{"compound": "a bilayer of SnSSe (Se-Sn-S from the bottom) on ZrSe2 sliding from AbC AcB to AbC BaC stacking", "system": "sites lettered from the bottom, anions in capitals, strained to a common lattice", "method": "DFT (LDA)", "remark": "not checked against measurements; rough, as the gap is nearly or fully closed", "change in the electrostatic potential offset (upper vacuum plateau minus lower) [mV]": -180.6, "switchable 2D polarisation (half the magnitude of the change in vertical dipole per unit area) [pC/m]": 0.800, "sliding energy barrier from AbC AcB stacking [meV per unit cell]": 33.76, "areal energy barrier to sliding, leaving the AbC AcB stacking configuration [meV/Å²]": 2.844, "sliding energy barrier from AbC BaC stacking [meV per unit cell]": 3.71, "τ_max for interlayer sliding out of AbC AcB stacking [MPa]": 545}